We ran DD-r2SCANH with spin-orbit coupling on K2SnO3 (Pnma) and found that its DD-r2SCANH minimum direct gap minus fundamental gap is 0.00 eV. When LiSiBO4 (Pc) is calculated with DD-r2SCANH, the DD-r2SCANH minimum direct gap minus fundamental gap is 0.14 eV. We ran DD-r2SCANH with spin-orbit coupling on ZnAl2Se4 (Cm) and found that its DD-r2SCANH minimum direct gap minus fundamental gap is 0.16 eV. When Ba3SiO (Pnma) is calculated with DD-r2SCANH with spin-orbit coupling, the DD-r2SCANH minimum direct gap minus fundamental gap is 0.02 eV. When K2Ta3Br9 (C2/m) is calculated with DD-r2SCANH with spin-orbit coupling, the DD-r2SCANH minimum direct gap minus fundamental gap is 0.03 eV. When Ge3N4 (P-43m) is calculated with DD-r2SCANH with spin-orbit coupling, the DD-r2SCANH minimum direct gap minus fundamental gap is 0.00 eV. When MgSiO3 (Pnma) is calculated with DD-r2SCANH, the DD-r2SCANH minimum direct gap minus fundamental gap is 0.00 eV. When chalcopyrite-ordered Ga2SbAs is calculated with DD-r2SCANH with spin-orbit coupling, the DD-r2SCANH minimum direct gap minus fundamental gap is 0.00 eV. We ran DD-r2SCANH on alpha-LiMgP and found that its DD-r2SCANH minimum direct gap minus fundamental gap is 1.29 eV. When CaB2O4-I is calculated with DD-r2SCANH, the DD-r2SCANH minimum direct gap minus fundamental gap is 0.11 eV. We ran DD-r2SCANH on Ca2SiO4 (Pbam) and found that its DD-r2SCANH minimum direct gap minus fundamental gap is 0.13 eV. When LiPaUO6 (C2/m) is calculated with DD-r2SCANH with spin-orbit coupling, the DD-r2SCANH minimum direct gap minus fundamental gap is 0.06 eV. When Ba3In4O9 (R32) is calculated with DD-r2SCANH with spin-orbit coupling, the DD-r2SCANH minimum direct gap minus fundamental gap is 0.00 eV. We ran DD-r2SCANH on Si6B7P7H36 (P2) and found that its DD-r2SCANH minimum direct gap minus fundamental gap is 0.00 eV. When InI2 (Pnna) is calculated with DD-r2SCANH with spin-orbit coupling, the DD-r2SCANH minimum direct gap minus fundamental gap is 0.00 eV. We ran DD-r2SCANH on TiO2 (I-42d) and found that its DD-r2SCANH minimum direct gap minus fundamental gap is 0.05 eV. When β-LiUO2(AsO4) (P-1) is calculated with DD-r2SCANH with spin-orbit coupling, the DD-r2SCANH minimum direct gap minus fundamental gap is 0.02 eV. We ran DD-r2SCANH with spin-orbit coupling on La4SbO4I (C2/m) and found that its DD-r2SCANH minimum direct gap minus fundamental gap is 0.09 eV. When Re3Se4Cl (P-1) is calculated with DD-r2SCANH with spin-orbit coupling, the DD-r2SCANH minimum direct gap minus fundamental gap is 0.19 eV. We ran DD-r2SCANH with spin-orbit coupling on Au3VO4 (P-3m1) and found that its DD-r2SCANH minimum direct gap minus fundamental gap is 0.61 eV. We ran DD-r2SCANH with spin-orbit coupling on LiGaBr4 (P21/c) and found that its DD-r2SCANH minimum direct gap minus fundamental gap is 0.00 eV. When ThCr2Si2-type BaCu2S2 is calculated with DD-r2SCANH with spin-orbit coupling, the DD-r2SCANH minimum direct gap minus fundamental gap is 0.00 eV. We ran DD-r2SCANH with spin-orbit coupling on Ca2SnS4 (I-4) and found that its DD-r2SCANH minimum direct gap minus fundamental gap is 0.08 eV. We ran DD-r2SCANH with spin-orbit coupling on LaMgAlTe4 (I-4) and found that its DD-r2SCANH minimum direct gap minus fundamental gap is 0.06 eV. We ran DD-r2SCANH with spin-orbit coupling on Li5CuO3 (Cccm) and found that its DD-r2SCANH minimum direct gap minus fundamental gap is 0.00 eV. When orthorhombic SrPbO3 is calculated with DD-r2SCANH with spin-orbit coupling, the DD-r2SCANH minimum direct gap minus fundamental gap is 0.00 eV. We ran DD-r2SCANH with spin-orbit coupling on Ag3VS4 (P-43m) and found that its DD-r2SCANH minimum direct gap minus fundamental gap is 0.24 eV. We ran DD-r2SCANH with spin-orbit coupling on double perovskite LiBa2ReO6 and found that its DD-r2SCANH minimum direct gap minus fundamental gap is 0.05 eV. When Ba2HfTiS6 (P21/c) is calculated with DD-r2SCANH with spin-orbit coupling, the DD-r2SCANH minimum direct gap minus fundamental gap is 0.00 eV. When AlN (R-3m) is calculated with DD-r2SCANH, the DD-r2SCANH minimum direct gap minus fundamental gap is 0.17 eV. When Lu2MgTaO5N (P21) is calculated with DD-r2SCANH with spin-orbit coupling, the DD-r2SCANH minimum direct gap minus fundamental gap is 0.12 eV. We ran DD-r2SCANH with spin-orbit coupling on AlGeSe (R-3m) and found that its DD-r2SCANH minimum direct gap minus fundamental gap is 0.14 eV.